First-principles data

| compound | space group | functional | result |
|---|---|---|---|
| LuHfTaO$_6$ | #7 | HSE06, of the electrons alone, at long wavelengths | refractive index anisotropy (Δn) 0.062; refr. index 2.046 |
| Cs$_3$ZnVSe$_5$ | #12 | r²SCAN+rVV10 | calculated E$_g$ (direct) 1.34 eV |
| ScSiTe | P4/nmm | r2SCAN meta-GGA | average volume per atom 22 Å3/atom |
| Ni$_6$SnSb | #187 | r2SCAN meta-GGA | bulk elastic modulus 187 GPa |